Computed values

- ordered In0.75Ga0.25Te (space group Cmmm, no. 65): DFT (PBEsol) (remark: without LO-TO splitting) maximum zone-center phonon frequency (no LO-TO splitting) 129 cm-1
- CoNiCu2 (space group P3m1): EAM (force field) (remark: without LO-TO splitting) maximum zone-center phonon frequency (no LO-TO splitting) 291 cm-1